Simulation summary

We ran ωB97M-V/SMD//B3LYP-D4 with no outer waters on aqueous-phase [Cd(C4H4O6)(OH)(H2O)2]− (distorted octahedral, singlet, ligand bound by 2 alcohol OH and 1 carboxyl O, protonated at coordinated alcohol O ×2; ligand, in any protonation state: L-tartrate) and found that its net atomic charge of cadmium from intrinsic atomic orbitals is 1.56 e, its summed intrinsic-atomic-orbital charge over the L-tartrate ligand is -1.77 e, its mean IAO charge of the aqua ligands is 0.02 e, its sum of IAO atomic charges over the OH ligand is -0.83 e and its intrinsic atomic orbital (IAO) charge of the most positive hydrogen is 0.429 e.